First-principles data

* ZrTa2Rh9 (P-3m1, trigonal): PET-OMat-S (machine-learned potential) formation energy -0.64 eV per atom